DFT results

When orthorhombic Na<sub>2</sub>MgF<sub>4</sub> (Pbca, #61) is calculated with r2SCAN+rVV10, the ρ<sub>calc</sub> is 2.90 g/cc and the cohesive energy (E<sub>coh</sub>) is 4.45 eV/atom. We ran DFT (r2SCAN) on monoclinic Ho<sub>2</sub>CrO<sub>6</sub> (P2<sub>1</sub>/m, #11) and found that its ρ<sub>calc</sub> is 6.75 g/cc and its E<sub>hull</sub> (compound itself excluded from the hull) is -43 meV atom⁻¹. When tetragonal CaInSe<sub>2</sub> (P4/nmm, #129) is calculated with DFT (PBEsol), the ρ<sub>calc</sub> is 5.17 g/cc and the DOS at the Fermi level is 0.18 per eV per atom. We ran r2SCAN+rVV10 on trigonal Y<sub>2</sub>SiCl<sub>2</sub> (P-3m1, #164) and found that its ρ<sub>calc</sub> is 3.53 g/cc, its E<sub>hull</sub> (compound itself excluded from the hull) is -18 meV atom⁻¹ and its cohesive energy (E<sub>coh</sub>) is 5.09 eV/atom. When trigonal Nb<sub>2</sub>In<sub>7</sub>C (P-3m1, #164) is calculated with DFT (r2SCAN), the ρ<sub>calc</sub> is 7.63 g/cc, the cohesive energy (E<sub>coh</sub>) is 3.90 eV/atom and the DOS at the Fermi level is 0.34 per eV per atom. When monoclinic Ge<sub>5</sub>Te<sub>4</sub>Br<sub>2</sub> (Cm, #8) is calculated with optB86b-vdW, the ρ<sub>calc</sub> is 5.41 g/cc and the E<sub>hull</sub> (compound itself excluded from the hull) is 31 meV atom⁻¹. When tetragonal thorium tungstate (P422, #89) is calculated with DFT (r2SCAN), the ρ<sub>calc</sub> is 7.64 g/cc and the cohesive energy (E<sub>coh</sub>) is 6.79 eV/atom. When tetragonal Ba<sub>2</sub>PdH<sub>4</sub> (I4/mmm, #139) is calculated with DFT (r2SCAN), the ρ<sub>calc</sub> is 5.52 g/cc, the E<sub>hull</sub> (compound itself excluded from the hull) is 105 meV atom⁻¹, the cohesive energy (E<sub>coh</sub>) is 3.03 eV/atom and the DOS at the Fermi level is 0.26 per eV per atom. When Li4Sr3CaAs4 (P63mc) is calculated with r2SCAN+rVV10, the ρ<sub>calc</sub> is 3.84 g/cc, the E<sub>hull</sub> (compound itself excluded from the hull) is 15 meV atom⁻¹ and the cohesive energy (E<sub>coh</sub>) is 3.44 eV/atom. We ran r2SCAN+rVV10 on orthorhombic LuSeCl (Pmmn, #59) and found that its ρ<sub>calc</sub> is 5.94 g/cc, its E<sub>hull</sub> (compound itself excluded from the hull) is 7 meV atom⁻¹ and its cohesive energy (E<sub>coh</sub>) is 5.19 eV/atom. When rhombohedral La<sub>2</sub>MgSi<sub>2</sub>Te<sub>2</sub> (R-3m, #166) is calculated with DFT (r2SCAN), the ρ<sub>calc</sub> is 5.49 g/cc, the E<sub>hull</sub> (compound itself excluded from the hull) is 18 meV atom⁻¹, the cohesive energy (E<sub>coh</sub>) is 4.50 eV/atom and the DOS at the Fermi level is 0.25 per eV per atom. When AuAlSi (F-43m) is calculated with r2SCAN+rVV10, the ρ<sub>calc</sub> is 7.95 g/cc, the E<sub>hull</sub> (compound itself excluded from the hull) is 143 meV atom⁻¹, the cohesive energy (E<sub>coh</sub>) is 4.24 eV/atom and the DOS at the Fermi level is 0.20 per eV per atom. When tetragonal LaCoSi<sub>3</sub> (I4mm, #107) is calculated with DFT (r2SCAN), the ρ<sub>calc</sub> is 5.60 g/cc, the E<sub>hull</sub> (compound itself excluded from the hull) is -5 meV atom⁻¹, the cohesive energy (E<sub>coh</sub>) is 5.15 eV/atom and the DOS at the Fermi level is 0.37 per eV per atom. We ran DFT (r2SCAN) on cubic LiScPd<sub>2</sub> (Fm-3m, #225) and found that its ρ<sub>calc</sub> is 6.99 g/cc, its E<sub>hull</sub> (compound itself excluded from the hull) is 26 meV atom⁻¹, its cohesive energy (E<sub>coh</sub>) is 4.17 eV/atom and its DOS at the Fermi level is 0.45 per eV per atom. We ran r2SCAN+rVV10 on orthorhombic Ba<sub>7</sub>In<sub>2</sub>SbN<sub>2</sub> (Cmmm, #65) and found that its ρ<sub>calc</sub> is 5.56 g/cc, its E<sub>hull</sub> (compound itself excluded from the hull) is 34 meV atom⁻¹, its cohesive energy (E<sub>coh</sub>) is 3.57 eV/atom and its DOS at the Fermi level is 0.31 per eV per atom. When tetragonal Li<sub>2</sub>TlCu<sub>2</sub>Te<sub>3</sub> (P-4m2, #115) is calculated with DFT (r2SCAN), the ρ<sub>calc</sub> is 6.29 g/cc, the E<sub>hull</sub> (compound itself excluded from the hull) is 78 meV atom⁻¹, the cohesive energy (E<sub>coh</sub>) is 2.97 eV/atom and the DOS at the Fermi level is 0.39 per eV per atom. When orthorhombic VP<sub>3</sub> (Pnma, #62) is calculated with DFT (r2SCAN), the ρ<sub>calc</sub> is 4.09 g/cc, the E<sub>hull</sub> (compound itself excluded from the hull) is 103 meV atom⁻¹, the cohesive energy (E<sub>coh</sub>) is 4.13 eV/atom and the DOS at the Fermi level is 0.21 per eV per atom. When trigonal NaTl<sub>4</sub> (P-3m1, #164) is calculated with DFT (r2SCAN), the ρ<sub>calc</sub> is 9.49 g/cc, the cohesive energy (E<sub>coh</sub>) is 1.91 eV/atom and the DOS at the Fermi level is 0.547 per eV per atom. We ran r2SCAN+rVV10 on CaLaP (R3m) and found that its ρ<sub>calc</sub> is 3.46 g/cc and its cohesive energy (E<sub>coh</sub>) is 4.37 eV/atom. When cubic Mg<sub>2</sub>Pt (Fm-3m, #225) is calculated with DFT (r2SCAN), the ρ<sub>calc</sub> is 6.70 g/cc, the cohesive energy (E<sub>coh</sub>) is 3.69 eV/atom and the DOS at the Fermi level is 0.277 per eV per atom. We ran r2SCAN+rVV10 on tetragonal MgAu<sub>2</sub>F<sub>12</sub> (P-4m2, #115) and found that its ρ<sub>calc</sub> is 4.76 g/cc, its E<sub>hull</sub> (compound itself excluded from the hull) is 141 meV atom⁻¹ and its cohesive energy (E<sub>coh</sub>) is 2.81 eV/atom. When trigonal HgPb<sub>2</sub>P<sub>2</sub> (P-3m1, #164) is calculated with r2SCAN+rVV10, the ρ<sub>calc</sub> is 7.34 g/cc, the E<sub>hull</sub> (compound itself excluded from the hull) is 97 meV atom⁻¹ and the cohesive energy (E<sub>coh</sub>) is 2.74 eV/atom. We ran DFT (r2SCAN) on monoclinic ordered K<sub>0.5</sub>Na<sub>0.5</sub>CuF<sub>3</sub> (P2/m, #10) and found that its ρ<sub>calc</sub> is 3.94 g/cc, its E<sub>hull</sub> (compound itself excluded from the hull) is 30 meV atom⁻¹ and its cohesive energy (E<sub>coh</sub>) is 3.82 eV/atom. When trigonal Zr<sub>2</sub>SI<sub>2</sub> (P-3m1, #164) is calculated with DFT (PBE), the ρ<sub>calc</sub> is 5.34 g/cc, the E<sub>hull</sub> (compound itself excluded from the hull) is 54 meV atom⁻¹, the cohesive energy (E<sub>coh</sub>) is 4.77 eV/atom and the DOS at the Fermi level is 0.45 per eV per atom.